DFT results

Formula, Symmetry, Case, Functional, Vacuum work function [eV]
Sc2SnSbTe2, "P-4m2, tetragonal", (001) facet, r2SCAN+rVV10, 5.44
NaRhPdSb (sodium rhodium palladium antimonide), "P4/nmm, tetragonal", (101) facet, GGA-PBEsol, 2.71
ErHg intermetallic, "Pm-3m, cubic", (211) facet, r²SCAN, 3.53
ReAsSe, "Pmn21, orthorhombic", (110) facet, r2SCAN+rVV10, 4.89
Li2NiOsIr4, Pmm2, "(100) surface, no spin", r²SCAN, 3.82
U2Mo2C3 (uranium molybdenum carbide), "C2/m, monoclinic", (31-1) facet, GGA-PBEsol, 3.52
Mg2Au, P4/nmm, (101) surface, r²SCAN, 3.41
ScHfB4 (scandium hafnium boride), "C2/m, monoclinic", (11-3) facet, GGA-PBEsol, 4.08
BiSc5Se4 (bismuth scandium selenide), "Immm, orthorhombic", (105) facet, r²SCAN, 3.10
NiIrSi (nickel iridium silicide), "Pnma, orthorhombic", "(013) facet, non-spin-polarized", r²SCAN, 5.01
BaIr2Be2, Fddd, (110) surface, r²SCAN, 3.55
Tc2Os3C (technetium osmium carbide), "P63/mmc, hexagonal", (0001) facet, r²SCAN, 5.80
Li2In3Sn3 intermetallic, "R-3m, rhombohedral", (01-15) facet, r²SCAN, 3.79
V4CAs3, P63/mmc, (10-10) surface, GGA-PBEsol, 4.61
HfTiB4 (hafnium titanium boride), "P6/mmm, hexagonal", (10-13) facet, r²SCAN, 4.18
MgCu2Sn intermetallic, "P63/mmc, hexagonal", (10-12) facet, r²SCAN, 3.86